Calculated properties

crystal & symmetry & case & functional & remark & result \\
\hline
Ti3Si5Ge & C2 & - & PET-MAD-S 1.6 (machine-learned potential) & - & arithmetic mean of the Voigt and Reuss shear moduli 105.5 GPa; E$_{VRH}$ 249.0 GPa; largest normal-mode wavenumber at the simulation cell's Brillouin-zone center 374.1 cm^-1; ΔE$_{mix}$ vs. P6222 TiSi$_{2}$ and P6222 TiGe$_{2}$ 11.87 meV per atom; Hill-averaged Poisson ratio 0.180; longitudinal acoustic velocity (polycrystalline average) 7.628 km/s \\
Cl$_{6}$MnSnTl$_{2}$ & R-3 & - & DFT-r2SCAN & not the ground state & lattice constant a 7.508 Å; lattice parameter c 17.52 Å; ρ 4.631 g/cc; mean nearest-neighbour distance 2.693 Å; minimum distance between any two atoms 2.522 Å \\
Ba3Ga2 & C2/c & - & PET-OMat-S (machine-learned potential) & - & bulk modulus B 19 GPa \\
As$_{2}$HfNi (100) surface & P4/nmm & film 9.5 angstroms in thickness & DFT (LDA) & - & E$_{surf}$ 1.6 J/m^2 \\